{"compound": "vacuum-separated Hf₀.₅Zr₀.₅O₂ (111) slab containing 6 cation planes and constructed from the non-centrosymmetric orthorhombic structure (space group Pca2_1)", "system": "P ∥ c, Hf/Zr layer-ordered, 1×2 supercell, passivated by 2 OH⁻ on the +P face and 2 H⁺ on the −P face, 2 La_Hf + 1 V_O per 91 Å², dopants in the central layers", "method": "r2SCAN+rVV10", "remark": "not checked against measurements", "La solution energy with hexagonal La₂O₃ as reactant and monoclinic HfO₂ as product [eV per La]": 0.807}